DFT results

With r²SCAN, we obtain for Cu substitution for Si at the (103)[010] symmetric tilt GB in C11b-type WSi₂ (1 solute atom per 1.00 nm²) (remark: not checked against measurements) a solute segregation energy to the energetically preferred site from a substitutional site in bulk WSi₂ (negative if bound) of -0.89 eV. Calculations on sulfur on Si sites in the tetragonal WSi₂(110) / Ti-terminated TiN(111) coincidence interface (most open Si site substituted (one solute per 0.71 nm²), 4:9 commensurate cells, misorientation 0.2°, TiN strains 1.2% and 0.4%) with r²SCAN (remark: not checked against measurements; an idealized interface, with no sites tried inside the TiN) yield a segregation energy relative to a substitutional site in bulk WSi₂ (negative = favorable segregation) of -0.93 eV. Calculations on P on the W site at the coincidence interface between tetragonal WSi₂(110) and Ta-terminated TaN(0001) in the WC structure (W replaced by a solute atom 0.7 Å from the interface, coverage one solute per 0.71 nm², 4 and 9 surface cells matched, relative rotation 0.2°, TaN strained 3.1% and 2.3%) with r²SCAN (remark: not checked against measurements; an idealized interface, with no sites tried inside the TaN) yield a segregation energy relative to a substitutional site in bulk WSi₂ (negative = favorable segregation) of -2.44 eV.